Simulation summary

Within DFT-r2SCAN, SrFeZnGa2 [P4/mmm] is found to have a reflectance (450 nm) of 51 %, a reflectance (550 nm) of 52 %, a reflectance (633 nm) of 55 % and a reflectance (650 nm) of 54 %.